Relaxed structures from a DFT study of a free-standing (100) film of 6 cation layers cut from polar orthorhombic (Pca21) ZrO2; polar axis c, 1×2 cell, bare, doped with 1 Al for Zr and 1 F for O per 51 Å² cell

They can include metastable forms, forms that only their symmetry keeps from distorting, and reference structures, such as a clean host or a free molecule. Many lattices were held, and may come from another functional. Learned potentials proposed many of the starting structures, and made any amorphous part.

A film (1 Al, 1 F, 47 O and 23 Zr atoms), relaxed in r2SCAN+rVV10:
72
Lattice="5.0622 0 0 0 10.1693 0 0 0 29.2" pbc="T T F"
O 2.482 2.466 6.98
O 2.468 7.531 6.979
O 5.043 0.029 7.089
O 5.037 5.104 7.112
Zr 1.27 3.736 7.917
Zr 1.262 8.821 7.903
Zr 3.747 1.236 8.027
Zr 3.738 6.32 8.037
O 4.891 2.713 8.821
O 4.87 7.81 8.798
O 2.435 10.098 8.948
O 2.428 5.014 8.983
O 2.432 2.482 9.592
O 2.417 7.568 9.593
O 4.868 0.222 9.785
O 4.861 5.319 9.814
Zr 3.726 3.749 10.533
Zr 3.722 8.834 10.522
Zr 1.268 1.225 10.74
Zr 1.286 6.302 10.761
O 0.202 2.846 11.488
O 0.2 7.922 11.469
O 2.632 5.038 11.74
O 2.616 10.127 11.695
O 2.637 2.512 12.195
O 2.634 7.585 12.202
O 0.197 0.308 12.457
O 0.219 5.41 12.506
Zr 1.323 3.766 13.189
Zr 1.289 8.833 13.167
Zr 3.723 1.223 13.4
Zr 3.724 6.312 13.441
O 4.788 7.968 14.144
O 4.86 2.841 14.164
O 2.364 10.153 14.343
O 2.394 5.051 14.431
O 2.424 2.517 14.845
O 2.353 7.601 14.847
O 4.761 0.324 15.11
O 4.804 5.43 15.158
Zr 3.681 8.866 15.844
Zr 3.76 3.757 15.854
Zr 1.254 1.236 16.011
Zr 1.305 6.307 16.113
O 0.289 2.889 16.831
O 0.111 7.905 16.895
O 2.372 10.009 16.914
O 2.635 5.019 17.048
O 2.561 7.597 17.526
O 2.779 2.457 17.566
O 0.033 0.355 17.71
O 0.218 5.33 17.772
Al 4.002 1.515 18.469
Zr 1.392 3.776 18.546
Zr 1.228 9.015 18.484
Zr 3.808 6.392 18.616
F 2.927 0.319 19.313
O 4.995 2.579 19.485
O 4.998 7.78 19.51
O 2.458 5.268 19.61
O 2.451 7.963 20.208
O 2.371 2.826 20.311
O 0.349 10.155 20.317
O 4.967 5.287 20.405
Zr 3.898 9.076 21.143
Zr 1.16 1.55 21.249
Zr 1.246 6.577 21.18
Zr 3.676 4.059 21.278
O 2.682 0.313 21.948
O 4.946 2.765 22.198
O 2.466 5.355 22.221
O 5.035 7.8 22.168

A film (1 Al, 1 F, 47 O and 23 Zr atoms), relaxed in r2SCAN+rVV10:
72
Lattice="5.0622 0 0 0 10.1693 0 0 0 29.5" pbc="T T F"
O 1.637 2.813 7.02
O 1.627 7.889 7.01
O 4.334 0.3 7.207
O 4.335 5.379 7.225
Zr 2.877 1.552 7.93
Zr 2.867 6.634 7.928
Zr 0.468 4.059 8.138
Zr 0.463 9.145 8.12
O 4.123 2.787 8.8
O 4.108 7.881 8.781
O 1.979 0.094 9.057
O 1.989 5.178 9.077
O 1.689 2.621 9.649
O 1.676 7.702 9.642
O 4.649 5.007 9.979
O 4.637 10.099 9.956
Zr 3.128 3.758 10.573
Zr 3.128 8.833 10.559
Zr 0.823 1.201 10.88
Zr 0.832 6.286 10.901
O 4.403 2.496 11.482
O 4.387 7.554 11.465
O 2.359 0.13 11.836
O 2.364 5.21 11.867
O 1.981 2.685 12.291
O 1.986 7.765 12.271
O 5.012 0.32 12.666
O 5.019 5.404 12.711
Zr 3.5 1.604 13.234
Zr 3.482 6.678 13.248
Zr 1.207 4.117 13.619
Zr 1.226 9.223 13.578
O 4.776 7.938 14.133
O 4.75 2.852 14.205
O 2.778 0.12 14.528
O 2.761 5.185 14.579
O 2.363 7.728 14.949
O 2.339 2.654 14.958
O 0.41 10.08 15.345
O 0.359 4.971 15.43
Zr 3.803 3.802 15.931
Zr 3.904 8.831 15.91
Zr 1.746 1.122 16.281
Zr 1.568 6.33 16.328
F 0.202 2.515 16.834
O 5.056 7.513 16.847
O 3.372 0.262 17.07
O 3.103 5.266 17.223
O 2.855 2.671 17.628
O 2.647 7.91 17.704
O 0.831 0.234 17.967
O 0.705 5.437 18.101
Zr 4.201 6.707 18.689
Zr 4.266 1.254 18.809
Al 1.738 9.078 18.783
Zr 1.928 4.051 18.928
O 0.404 2.803 19.46
O 0.44 8.071 19.483
O 2.918 10.096 19.685
O 3.404 5.117 19.828
O 3.093 2.511 20.416
O 3.168 7.546 20.463
O 0.323 0.319 20.557
O 0.931 5.016 20.722
Zr 4.527 3.762 21.343
Zr 4.461 8.87 21.32
Zr 1.941 1.153 21.405
Zr 2.126 6.267 21.617
O 0.709 7.64 22.231
O 0.705 2.511 22.271
O 3.111 10.03 22.349
O 3.394 5.008 22.49

A film (1 Al, 1 F, 47 O and 23 Zr atoms), relaxed in r2SCAN+rVV10:
72
Lattice="5.0622 0 0 0 10.1693 0 0 0 29.4" pbc="T T F"
O 2.427 2.523 7.024
O 2.417 7.595 7.026
O 4.997 0.11 7.163
O 4.993 5.188 7.183
Zr 1.224 3.797 7.963
Zr 1.218 8.883 7.953
Zr 3.689 1.306 8.092
Zr 3.681 6.391 8.103
O 4.811 2.816 8.849
O 4.799 7.908 8.833
O 2.371 10.161 9.025
O 2.367 5.075 9.05
O 2.364 2.545 9.63
O 2.358 7.628 9.636
O 4.787 0.335 9.874
O 4.78 5.43 9.902
Zr 3.667 3.811 10.575
Zr 3.672 8.893 10.566
Zr 1.235 1.284 10.812
Zr 1.245 6.366 10.833
O 0.188 2.959 11.502
O 0.194 8.041 11.485
O 2.588 0.011 11.785
O 2.594 5.092 11.822
O 2.605 2.562 12.223
O 2.607 7.638 12.237
O 0.191 0.431 12.554
O 0.199 5.528 12.601
Zr 1.268 3.813 13.22
Zr 1.26 8.898 13.213
Zr 3.657 1.273 13.475
Zr 3.657 6.365 13.516
O 4.71 8.08 14.138
O 4.726 2.988 14.162
O 2.314 0.018 14.457
O 2.299 5.102 14.52
O 2.305 2.561 14.852
O 2.306 7.653 14.873
O 4.701 0.461 15.194
O 4.693 5.541 15.277
Zr 3.665 3.792 15.878
Zr 3.658 8.922 15.873
Zr 1.218 1.313 16.138
Zr 1.273 6.356 16.153
O 0.197 8.03 16.8
O 0.145 2.965 16.894
O 2.517 10.168 17.069
O 2.654 5.128 17.176
O 2.585 2.61 17.522
O 2.638 7.593 17.542
O 0.106 0.31 17.739
O 0.221 5.573 17.94
Al 3.695 6.317 18.323
Zr 1.207 8.887 18.514
Zr 3.734 1.364 18.644
Zr 1.385 4.048 18.727
F 4.445 7.711 19.3
O 0.112 2.591 19.514
O 2.426 0.095 19.552
O 3 5.329 19.675
O 2.642 2.627 20.215
O 1.814 7.889 20.236
O 4.96 10.12 20.339
O 0.598 4.916 20.594
Zr 1.261 1.281 21.107
Zr 3.384 9.019 21.101
Zr 4.162 3.685 21.216
Zr 2.12 6.125 21.37
O 3.56 7.351 22.097
O 2.402 0.118 22.216
O 0.092 2.364 22.25
O 2.928 4.649 22.376

A film (1 Al, 1 F, 47 O and 23 Zr atoms), relaxed in r2SCAN+rVV10:
72
Lattice="5.0622 0 0 0 10.1693 0 0 0 29.3" pbc="T T F"
O 2.469 2.331 6.995
O 2.583 7.557 7.011
O 0.012 5.063 7.146
O 5.047 10.132 7.176
Zr 1.282 3.641 7.912
Zr 1.331 8.797 7.937
Zr 3.746 1.18 8.103
Zr 3.8 6.288 8.069
O 4.821 2.731 8.83
O 2.416 4.993 8.88
O 5.059 7.694 8.907
O 2.429 10.058 9.054
O 2.36 2.451 9.605
O 2.581 7.525 9.62
O 4.844 0.226 9.885
O 4.769 5.331 9.93
Zr 3.643 3.726 10.55
Zr 1.281 6.38 10.654
Zr 3.794 8.793 10.655
Zr 1.264 1.199 10.845
O 0.128 2.829 11.529
O 0.395 8.006 11.497
O 2.221 4.855 11.554
O 2.657 10.069 11.793
O 2.593 2.464 12.226
O 2.809 7.43 12.327
O 0.252 0.305 12.566
F 4.89 5.533 12.631
Zr 1.347 3.805 13.2
Zr 1.432 8.78 13.224
Zr 3.787 1.273 13.444
Al 3.71 6.547 13.761
O 4.764 3.006 14.1
O 4.888 7.967 14.153
O 2.407 5.224 14.262
O 2.409 0.037 14.462
O 2.339 2.646 14.82
O 2.508 7.661 14.871
O 4.734 5.596 15.136
O 4.803 0.49 15.204
Zr 3.715 3.905 15.784
Zr 3.766 8.982 15.872
Zr 1.269 6.439 16.036
Zr 1.336 1.338 16.115
O 0.224 3.026 16.739
O 0.301 8.135 16.777
O 2.591 5.167 16.998
O 2.685 0.093 17.103
O 2.639 2.625 17.512
O 2.687 7.725 17.532
O 0.265 0.474 17.837
O 0.204 5.555 17.773
Zr 1.291 3.916 18.461
Zr 1.337 8.985 18.528
Zr 3.747 1.359 18.743
Zr 3.742 6.442 18.742
O 4.858 2.963 19.43
O 4.889 8.017 19.458
O 2.423 5.174 19.642
O 2.458 0.09 19.698
O 2.444 2.617 20.283
O 2.454 7.712 20.288
O 4.902 0.348 20.481
O 4.875 5.439 20.46
Zr 3.758 3.93 21.211
Zr 3.768 9.022 21.237
Zr 1.28 6.434 21.344
Zr 1.302 1.344 21.369
O 0.001 2.732 22.145
O 0.009 7.814 22.164
O 2.506 0.063 22.305
O 2.485 5.149 22.265

A film (1 Al, 1 F, 47 O and 23 Zr atoms), relaxed in r2SCAN+rVV10:
72
Lattice="5.0622 0 0 0 10.1693 0 0 0 29.2" pbc="T T F"
O 2.504 2.365 6.985
O 2.535 7.488 7.01
O 0.022 5.021 7.077
O 5.055 10.071 7.104
Zr 1.291 3.659 7.915
Zr 1.29 8.74 7.945
Zr 3.771 1.15 8.023
Zr 3.801 6.239 8.026
O 4.942 2.583 8.843
O 2.517 4.917 8.887
O 4.985 7.646 8.907
O 2.477 10.021 8.964
O 2.466 2.396 9.598
O 2.478 7.5 9.622
O 4.933 0.088 9.785
O 4.962 5.146 9.764
Zr 3.75 3.672 10.526
Zr 3.693 8.827 10.57
Zr 1.228 6.3 10.727
Zr 1.267 1.185 10.753
O 0.237 2.784 11.526
O 2.655 5.055 11.587
O 5.049 7.729 11.606
O 2.593 10.106 11.725
O 2.698 2.49 12.208
O 2.45 7.578 12.223
O 0.149 0.217 12.45
O 0.276 5.338 12.526
Zr 1.409 3.746 13.196
Zr 3.75 6.383 13.234
Zr 1.195 8.802 13.307
Zr 3.762 1.208 13.462
O 4.982 2.775 14.227
O 2.856 4.872 14.183
O 4.599 7.978 14.154
O 2.371 10.11 14.383
O 2.489 2.493 14.874
O 2.136 7.506 14.966
O 4.815 0.232 15.118
F 0.209 5.472 15.2
Zr 3.717 3.858 15.856
Zr 3.556 8.806 15.851
Zr 1.204 1.306 16.013
Al 1.294 6.554 16.37
O 0.212 2.93 16.831
O 2.649 5.31 16.806
O 5.053 7.835 16.842
O 2.571 0.093 17.007
O 2.692 2.733 17.497
O 2.441 7.713 17.542
O 0.143 0.387 17.735
O 0.281 5.499 17.673
Zr 1.335 3.96 18.487
Zr 3.844 6.521 18.538
Zr 1.258 9.068 18.563
Zr 3.767 1.424 18.674
O 5.011 2.851 19.485
O 2.612 5.216 19.487
O 4.86 8.008 19.498
O 2.453 0.185 19.61
O 2.504 2.718 20.24
O 5.043 5.399 20.302
O 2.379 7.848 20.281
O 4.926 0.327 20.402
Zr 3.77 4.059 21.145
Zr 3.7 9.119 21.225
Zr 1.228 1.504 21.266
Zr 1.215 6.583 21.302
O 5.041 2.835 22.136
O 2.508 5.298 22.149
O 2.446 0.21 22.215
O 4.966 7.854 22.174

A film (1 Al, 1 F, 47 O and 23 Zr atoms), relaxed in r2SCAN+rVV10:
72
Lattice="5.0622 0 0 0 10.1693 0 0 0 29.3" pbc="T T F"
O 2.076 2.712 6.983
O 2.167 7.906 7.039
O 4.806 5.373 7.141
O 4.783 0.208 7.211
Zr 3.347 1.497 7.911
Zr 3.392 6.629 7.94
Zr 0.909 4.021 8.05
Zr 0.951 9.113 8.161
O 4.547 2.777 8.769
O 2.447 5.127 8.939
O 4.689 7.779 8.91
O 2.434 0.103 9.095
O 2.091 2.646 9.623
O 2.231 7.688 9.651
O 0.028 5.007 9.854
O 0.032 10.116 9.938
Zr 3.492 3.867 10.479
Zr 3.642 8.805 10.637
Zr 1.338 1.182 10.859
Zr 1.205 6.319 10.863
F 4.758 2.489 11.404
O 2.87 5.376 11.612
O 4.993 7.691 11.646
O 2.805 0.163 11.799
O 2.327 2.786 12.292
O 2.496 7.749 12.261
O 0.366 5.229 12.537
O 0.306 0.374 12.551
Al 1.342 3.927 13.357
Zr 3.829 6.356 13.357
Zr 1.323 8.972 13.368
Zr 3.793 1.429 13.458
O 5.033 2.986 14.047
O 4.851 8.001 14.17
O 2.436 5 14.328
O 2.521 0.023 14.472
O 2.474 7.614 14.869
O 2.663 2.471 14.955
O 4.943 0.369 15.125
O 4.829 5.556 15.123
Zr 3.87 3.856 15.823
Zr 3.819 8.89 15.863
Zr 1.432 1.266 16.115
Zr 1.396 6.333 16.073
O 0.356 2.938 16.745
O 0.337 8.01 16.78
O 2.724 5.078 17.043
O 2.754 -0.001 17.106
O 2.736 7.615 17.537
O 2.733 2.532 17.602
O 0.326 0.365 17.815
O 0.295 5.427 17.769
Zr 1.384 3.808 18.514
Zr 1.39 8.889 18.519
Zr 3.83 6.332 18.738
Zr 3.824 1.238 18.773
O 4.977 2.812 19.463
O 4.962 7.906 19.457
O 2.544 5.052 19.669
O 2.526 10.134 19.708
O 2.559 2.49 20.343
O 2.54 7.581 20.298
O 5.006 5.296 20.445
O 4.985 0.217 20.491
Zr 3.875 3.805 21.238
Zr 3.856 8.886 21.244
Zr 1.393 1.209 21.387
Zr 1.39 6.3 21.362
O 0.11 2.605 22.176
O 0.097 7.671 22.164
O 2.609 5.031 22.289
O 2.594 10.091 22.317

A film (1 Al, 1 F, 47 O and 23 Zr atoms), relaxed in r2SCAN+rVV10:
72
Lattice="5.0622 0 0 0 10.1693 0 0 0 29.1" pbc="T T F"
O 0.242 0.046 7.02
O 2.75 2.493 7.028
O 2.753 7.582 6.995
O 0.108 4.996 7.187
Zr 1.52 8.876 7.889
Zr 4.039 1.242 8.007
Zr 1.481 3.706 7.969
Zr 3.957 6.33 8.077
O 0.246 7.653 8.825
O 2.748 10.132 8.858
O 0.13 2.623 8.992
O 2.498 5.126 8.965
O 2.76 7.664 9.612
O 0.116 0.133 9.675
O 2.621 2.563 9.671
O 4.858 5.372 9.928
Zr 1.361 6.555 10.574
Zr 3.865 9.057 10.623
Zr 1.226 1.472 10.742
Zr 3.639 3.961 10.72
O 0.277 7.957 11.52
O 2.54 0.06 11.613
O 2.1 4.98 11.632
O 0.025 2.869 11.704
O 0.053 0.209 12.265
O 2.518 2.591 12.286
O 2.701 7.596 12.276
F 4.643 5.415 12.544
Zr 1.255 8.882 13.218
Zr 3.767 1.322 13.281
Zr 1.289 3.934 13.373
Al 3.593 6.639 13.51
O 4.994 7.554 14.182
O 2.501 0.099 14.273
O 5.027 2.547 14.301
O 2.681 5.272 14.256
O 2.474 7.753 14.82
O 2.439 2.727 14.857
O 0.008 10.155 14.853
O 0.227 4.956 14.972
Zr 1.195 1.363 15.852
Zr 3.781 3.93 15.887
Zr 1.243 6.451 15.875
Zr 3.741 9.008 15.885
O 5.024 7.726 16.849
O 2.488 0.116 16.876
O 5.021 2.627 16.904
O 2.53 5.207 16.901
O 5.013 0.103 17.488
O 2.499 2.656 17.496
O 5.037 5.2 17.533
O 2.495 7.742 17.486
Zr 3.763 1.389 18.502
Zr 1.236 3.913 18.505
Zr 3.749 6.46 18.509
Zr 1.227 9.011 18.49
O 2.485 0.115 19.467
O 5.014 2.669 19.488
O 2.474 5.202 19.491
O 5.013 7.754 19.46
O 5.01 0.13 20.201
O 2.481 2.662 20.211
O 4.997 5.218 20.234
O 2.481 7.744 20.2
Zr 3.742 9.025 21.137
Zr 1.208 1.397 21.152
Zr 3.74 3.938 21.163
Zr 1.214 6.481 21.154
O 2.477 0.123 22.086
O 5.008 2.663 22.102
O 2.472 5.207 22.105
O 5.011 7.762 22.084
